Calculated properties

According to r2SCAN+rVV10, the band of the rock of CH2 bonded to C and Zn (mixed with the motion of the slab's own bonds; one mode per cell) at the reacting site after the step O-SiMe3* + ZnEt2 → O-ZnEt* + SiMe3Et (earlier: SiMe3(NMe2) binds at O-H and loses NMe2 as HNMe2) on alpha-cristobalite SiO2 (101) surface carrying 4.9 × 10¹⁴ single silanols/cm² (in-plane cell area of 1.6 nm²) (remark: not checked against measurements; the product may have lower forms; less sure, as it couples to atoms that were held) has a surface-normal component of the infrared intensity per cell of 4.4 km/mol.

According to r2SCAN+rVV10, the band of the O-H stretch of weakly hydrogen-bonded OH bonded to two Al (the higher in wavenumber of 2 such; one mode per cell) at the reacting site before the step O-H* + O-SiMe2(NMe2)* → (O)2SiMe2* + HNMe2 (earlier: SiMe2(NMe2)2 binds at O-H and loses NMe2 as HNMe2) on hydroxyl-covered (0001) face of alpha-Al2O3 with 15.3 bridged OH groups/nm² (in-plane cell area of 1.4 nm²) (remark: not checked against measurements) has a surface-normal component of the infrared intensity per cell of 37 km/mol.

At the r2SCAN+rVV10 level, the band of the bend of NH bonded to two Si (mixed with the antisymmetric Si-N stretch of NH bonded to two Si; one mode per cell) at the reacting site after the step N-H* + Hf(OMe)4 → N-Hf(OMe)3* + MeOH on β-Si3N4(0001) with NH2 and NH coverages of 6.0 and 6.0 nm⁻² (in-plane cell area of 1.5 nm²) (remark: not checked against measurements; the product may have lower forms) shows a surface-normal component of the infrared intensity per cell of 12 km/mol.

According to r2SCAN+rVV10, the band of the N-H stretch of weakly hydrogen-bonded NH bonded to three Al (the lower in wavenumber of 2 such; one mode per cell) at the reacting site after the step O-H* + MoO2Cl2 → O-MoO2Cl* + HCl on AlN(10-10) with 1 ML OH atop surface Al and 1 ML H atop surface N (one per site) (in-plane cell area of 0.9 nm²) (remark: not checked against measurements; the product may have lower forms) has a surface-normal component of the infrared intensity per cell of 27 km/mol.

At the rev-vdW-DF2 level, the band of the N-C stretch of CH2 bonded to C and N (mixed with the N-C stretch of CH3 bonded to N; the higher in wavenumber of 2 such; 2 modes per cell) at the reacting site after the step O-H* + Hf(NEtMe)4 → O-Hf(NEtMe)3* + HNEtMe on Si(100)-(2×1) with 0.5 ML OH and 0.5 ML H (one of each on every dimer, OH all on one side of the row) (in-plane cell area of 1.2 nm²) (remark: not checked against measurements; the product may have lower forms) shows a surface-normal component of the infrared intensity per cell of 31 km/mol.

According to rev-vdW-DF2, the band of the skeletal bend at C bonded to O and Ru (mixed with the skeletal bend at Ru bonded to C and 9 Ru; 4 modes per cell) at the reacting site after the step W(CO)5* → W(CO)4* + CO* (earlier: W(CO)6 dissociates at its bond to CO) on pristine Ru(0001) slab (in-plane cell area of 1.0 nm²) (remark: not checked against measurements; the product may have lower forms) has a surface-normal component of the infrared intensity per cell of 1.3 km/mol.

According to r2SCAN+rVV10, the band of the rock of CH3 bonded to Al and Rh (the higher in wavenumber of 2 such; one mode per cell) at the reacting site after the step AlMe3 → AlMe2* + Me* on pristine Rh(111) slab (in-plane cell area of 1.0 nm²) (remark: not checked against measurements; the product may have lower forms) has a surface-normal component of the infrared intensity per cell of 0.0 km/mol.

At the r2SCAN+rVV10 level, the band of the rock of CH3 bonded to N (the lower in wavenumber of 2 such; 3 modes per cell) at the reacting site after the step SiMe3(NMe2) → SiMe3* + NMe2* on bare InAs(110) surface with no adsorbates (in-plane cell area of 1.6 nm²) (remark: not checked against measurements; the product may have lower forms) shows a surface-normal component of the infrared intensity per cell of 0.7 km/mol.